First-principles data

With DFT (r2SCAN), we obtain for Au15Ca2Sb2 (R-3m) a mean Bader basin volume (Ca) of 14.3 Å³, a mean Bader basin volume (Au) of 20.6 Å³ and a mean Bader basin volume (Sb) of 24.6 Å³.

Calculations on ZnCoSnF6 (P312) with r2SCAN+U yield a mean Bader basin volume (Zn) of 8.6 Å³, a mean Bader basin volume (Co) of 9.2 Å³, a mean Bader basin volume (Sn) of 20.0 Å³ and a mean Bader basin volume (F) of 14.8 Å³.